Simulation summary

Cd₃S₄Zn (space group No. 160), neutral Cd vacancy (site 1 of 3), 32-atom cell by TASK (remark: doubtful: the moment doesn't fit the electron count, so bands are partly filled on this k-mesh) -> net spin moment of the cell 1.568 μB, largest spin moment on one atom 0.268 μB